| Crystal | Symmetry | Case | Functional | Remark | Energy change of the overall reaction per etched atom [eV] |
|---|---|---|---|---|---|
| clean anatase TiO₂ (101) slab | - | reaction Ti* + 4 CF3COOH(g) → Ti vacancy holding 4 H + Ti(CF3COO)4(g) at a top Ti atom (originally bonded to 5 O), in-plane supercell area: 1.55 nm2 | HSE06-D3(BJ)//r²SCAN+rVV10 | r2SCAN+rVV10 missed its lab check on which materials etch; the last uptake includes an O atom's return to its site | 0.01 |
| fluorinated m-ZrO₂(1̄11) with 18.0 F/nm² | - | reaction Zr* + 4 F* + 2 Hdmae(g) → Zr vacancy + ZrF2(dmae)2(g) + 2 HF(g) (dmae = 2-dimethylaminoethoxide) at a top Zr atom (originally bonded to 6 F; already out on the surface, 6.4 Å from its lattice site), 1.33 nm² cell of a rebuilt version of the surface | r²SCAN+rVV10 | this method missed its lab check on which materials etch; the surface has many rebuilt forms, and lower ones may exist; the surface is metastable, as it has a lower form | 2.23 |
| fluorinated (110)-oriented rutile SnO₂ with a surface fluorine concentration of 9.3 atoms nm⁻² | - | reaction Sn* + 4 F* + 4 SiI4(g) → Sn vacancy + SnI4(g) + 4 SiFI3(g) at a top Sn atom (originally bonded to 5 O and 1 F), in-plane supercell area: 1.29 nm2 | r²SCAN+rVV10 | this method missed its lab check on which materials etch; sensitive to the slab's thickness | 1.14 |
| FeCl₂ (101̄4) surface | - | reaction Fe* + 2 Cl* + 2 CH3CN(g) → Fe vacancy + FeCl2(CH3CN)2(g) at a top Fe atom (originally bonded to 5 Cl), in-plane supercell area: 1.50 nm2 | RPBE//r²SCAN+rVV10 | not checked against measurements; includes a rearrangement of the surface; its electronic state is in doubt; the vacancy's form may be peculiar to r2SCAN+rVV10 | -1.07 |
| glassy HfOF₂ | - | reaction Hf* + 4 F* + 4 H2(g) → Hf vacancy + HfH4(g) + 4 HF(g) at a top Hf atom (originally bonded to 6 F), in-plane supercell area: 1.39 nm2 | r²SCAN+rVV10 | this method missed its lab check on which materials etch; one site of one small amorphous model | 12.58 |
| crystalline YF₃ | Pnma | etch reaction YF3(s) + 2 HCOOH(g) → YF(HCOO)2(g) + 2 HF(g) | RPBE//r²SCAN+rVV10 | only r2SCAN+rVV10 has a lab check's verdict | 2.37 |
| amorphous AlF3 | - | reaction Al* + 3 F* + TMEDA(g) → Al vacancy + AlF3(TMEDA)(g) (TMEDA = tetramethylethylenediamine) at a top Al atom (originally bonded to 5 F), 1.39 nm² cell | HSE06-D3(BJ)//r²SCAN+rVV10 | not checked against measurements; one site of one small amorphous model | 1.82 |
| β-ZrF4(100) with one added ZrF4 unit | - | reaction Zr* + 4 F* + CH3CN(g) → ZrF4(CH3CN)(g) at the added Zr atom (originally bonded to 6 F), 1.54 nm² cell | ωB97M-V//r²SCAN+rVV10 | not checked against measurements | 1.25 |
| crystalline LaCl₃ | P63/m | etch reaction LaCl3(s) + 3 HNMe2(g) → La(NMe2)3(g) + 3 HCl(g) | RPBE//r²SCAN+rVV10 | only r2SCAN+rVV10 has a lab check's verdict | 5.95 |
| crystalline CrF₃ | R-3c | etch reaction CrF3(s) + 2 Hacac(g) → CrF(acac)2(g) + 2 HF(g) | r²SCAN+rVV10 | - | 2.11 |
| sixfold-coordinated site on GaF₃(011̄2) | - | reaction Ga* + 3 F* + 3 HNMe2(g) → Ga vacancy + Ga(NMe2)3(g) + 3 HF(g) at a top Ga atom (originally bonded to 6 F), in-plane supercell area: 2.01 nm2 | ωB97M-V//r²SCAN+rVV10 | r2SCAN+rVV10 missed its lab check on which materials etch | 5.80 |
| HfF4(-111) | - | reaction Hf* + 4 F* + CH3OH(g) → Hf vacancy + HfF3(OCH3)(g) + HF(g) at a top Hf atom (originally bonded to 6 F), 1.78 nm² cell | RPBE//r²SCAN+rVV10 | r2SCAN+rVV10 missed its lab check on which materials etch | 1.58 |
| crystalline HfF₄ | C2/c | etch reaction HfF4(s) + 2 THF(g) → HfF4(THF)2(g) | HSE06-D3(BJ)//r²SCAN+rVV10 | only r2SCAN+rVV10 has a lab check's verdict | 0.59 |
| crystalline SnF₄ | I4/mmm | etch reaction SnF4(s) + 3 CH3COOH(g) → SnF(CH3COO)3(g) + 3 HF(g) | RPBE//r²SCAN+rVV10 | only r2SCAN+rVV10 has a lab check's verdict | 0.26 |
| bare bixbyite-type Y₂O₃(111) | - | reaction Y* + 3 HCl(g) + 2 pyridine(g) → Y vacancy holding 3 H + YCl3(py)2(g) (py = pyridine) at a top Y atom (originally bonded to 5 O), in-plane supercell area: 1.94 nm2 | HSE06-D3(BJ)//r²SCAN+rVV10 | not checked against measurements | -3.03 |
| MgF2(110) | - | reaction Mg* + 2 F* + CH3CN(g) → Mg vacancy + MgF2(CH3CN)(g) at a top Mg atom (originally bonded to 5 F), 1.58 nm² cell | RPBE//r²SCAN+rVV10 | not checked against measurements | 3.50 |
| MnCl₂ (101̄4) surface | - | reaction Mn* + 2 Cl* + C2H6(g) → Mn vacancy + MnCl(C2H5)(g) + HCl(g) at a top Mn atom (originally bonded to 5 Cl), in-plane supercell area: 1.58 nm2 | RPBE//r²SCAN+rVV10 | r2SCAN+rVV10 missed its lab check on which materials etch | 3.19 |
| fluorinated α-Al₂O₃ (0001) surface with an F coverage of 15.3 nm⁻² | - | reaction Al* + 3 F* + 2 CH3SH(g) → Al vacancy + AlF(SCH3)2(g) + 2 HF(g) at a top Al atom (originally bonded to 3 O and 3 F), in-plane supercell area: 1.37 nm2 | rev-vdW-DF2//r²SCAN+rVV10 | r2SCAN+rVV10 missed its lab check on which materials etch | 5.46 |
| NiCl2(10-14) | - | reaction Ni* + 2 Cl* + 2 CH3COOH(g) → Ni vacancy + Ni(CH3COO)2(g) + 2 HCl(g) at a top Ni atom (originally bonded to 5 Cl), 1.44 nm² cell | RPBE//r²SCAN+rVV10 | r2SCAN+rVV10 missed its lab check on which materials etch; a structure isn't fully relaxed; another spin state is close in energy | 1.76 |
| bulk ScF3 | Pm-3m | etch reaction ScF3(s) + 3 Htfac(g) → Sc(tfac)3(g) + 3 HF(g) (tfac = trifluoroacetylacetonate) | rev-vdW-DF2//r²SCAN+rVV10 | only r2SCAN+rVV10 has a lab check's verdict | 2.15 |
| BaF₂ (111) surface | - | reaction Ba* + 2 F* + CH3OH(g) → Ba vacancy + BaF(OCH3)(g) + HF(g) at a top Ba atom (originally bonded to 7 F), in-plane supercell area: 1.48 nm2 | rev-vdW-DF2//r²SCAN+rVV10 | r2SCAN+rVV10 missed its lab check on which materials etch | 6.23 |
| CoO(100) at zero adsorbate coverage | - | reaction Co* + 2 CH3COOH(g) → Co vacancy holding 2 H + Co(CH3COO)2(g) at a top Co atom (originally bonded to 5 O), in-plane supercell area: 1.42 nm2 | HSE06-D3(BJ)//r²SCAN+rVV10 | r2SCAN+rVV10 missed its lab check on which materials etch; a structure isn't fully relaxed; another spin state is close in energy | 0.60 |
| crystalline AgCl | Fm-3m | etch reaction AgCl(s) + CH3OH(g) → Ag(OCH3)(g) + HCl(g) | ωB97M-V//r²SCAN+rVV10 | only r2SCAN+rVV10 has a lab check's verdict | 4.03 |
| crystalline PdCl₂ | Pnnm | etch reaction PdCl2(s) + N2H4(g) → PdCl2(N2H4)(g) | HSE06-D3(BJ)//r²SCAN+rVV10 | only r2SCAN+rVV10 has a lab check's verdict | 1.04 |